First-principles data

With HSE06-D3(BJ)//r2SCAN+rVV10, we obtain for the reaction O-H* + BuCCH → O-(BuCCH·H)* (BuCCH = 1-hexyne) on methylated amorphous SiO2 (a model of SiOCH), with 2.8 Si-CH3 and 1.4 OH per nm² (1.45 nm² cell) (remark: not checked against measurements; one patch of a glass that a learned potential made; the slab may have a lower form) an adsorbed-product state energy with respect to the isolated reactants of -1.93 eV. With r2SCAN+rVV10//rev-vdW-DF2, we obtain for the reaction Mo(CH2CHCH2)Cp(CO)* → MoCp(CO)* + CH2CHCH2* on Mo(321) (remark: this method puts whole depositions too far uphill) a reaction energy with each species adsorbed separately of -0.68 eV. With rev-vdW-DF2//r2SCAN+rVV10, we obtain for the reaction [S]* + ZrCl4 → Cl* + [S]ZrCl3* at a full inhibitor layer of butanethiol (bound by BuSH → C4H9* + S* + ½ H2; 2.7 per nm²) on bare W(110) (1.48 nm² cell) (remark: not checked against measurements) an adsorbed-product state energy with respect to the isolated reactants of -0.61 eV and a ΔE, separated reactants → separated products of 3.99 eV. Calculations on scission of surface-bound H2 to 2 surface-bound H atoms on the Al/Co termination of CoAl(110) with rev-vdW-DF2 (remark: not checked against measurements) yield a reaction energy with each species adsorbed separately of -1.43 eV. Calculations on loss of one H atom from adsorbed CHCHCHCHCH to the surface, forming CHCHCHCCH* and H*, on Si-terminated TaSi2(10-12) with RPBE//rev-vdW-DF2 (remark: not checked against measurements) yield a reaction energy with each species adsorbed separately of -0.15 eV. Calculations on the surface reaction Ta(CH3)3Cl(ads) + AlH(CH3)2Cl(ads) → Ta(CH3)4Cl(ads) + AlH(CH3)Cl(ads) on Al-terminated Al3Ta(110) with rev-vdW-DF2 (remark: this method puts whole depositions too far uphill) yield a reaction energy with each species adsorbed separately of 0.49 eV. Calculations on the bond scission of adsorbed SiHCl that gives SiCl* and H* on ruthenium (0001) with optB88-vdW//rev-vdW-DF2 (remark: not checked against measurements) yield a reaction energy with each species adsorbed separately of -0.34 eV. With RPBE//rev-vdW-DF2, we obtain for the reaction CH2CH* → CH2C* + H* on Mo/Si-terminated tetragonal MoSi2(110) (remark: not checked against measurements) a reaction energy with each species adsorbed separately of -0.19 eV.